Simulation summary

Task: estimate the HSE06 result for gold substituting for tellurium in paratellurite (tellurium dioxide).
Answer: distance between Au and its nearest neighbor O in the +1 charge state 1.96 Å, Δr(Au) from the lattice site, q = +1 0.51 Å, distance between Au and its nearest neighbor O in the -1 charge state 1.99 Å, Δr(Au) from the lattice site, q = -1 0.56 Å, distance between Au and its nearest neighbor O in the -2 charge state 2.06 Å and Δr(Au) from the lattice site, q = -2 0.59 Å